First-principles data

hydroxylated monoclinic HfO2(-111), with 2.3 terminal OH, 2.3 bridging OH and 2.3 H2O per nm², surface Hf atom (bonded to 7 O; 2.0 Å below the adsorbate-free surface's top heavy atom) beside intact adsorbed Hf(NEtMe)4, coverage 0.76 per nm² by HSE06 ΔSCF on r²SCAN+rVV10 geometries (remark: its lab check passed, but had no case like this; its calibration, in a metal, may not carry over; at best metastable, as a reacted form is lower; a bond of the surface opens; less sure for a transition metal in a compound) => Hf 4f7/2 binding energy (referenced to the vacuum level of the adsorbate-free surface, calibrated to one measured line) 21.10 eV